Computed values

RPBE predicts that a single Ru adatom on Ni(100) (remark: the same calculation in r2SCAN+rVV10 missed its lab check on metal adatoms) has an adatom adsorption energy E_ads (gas-phase atom as zero, negative if bound) of -4.523 eV.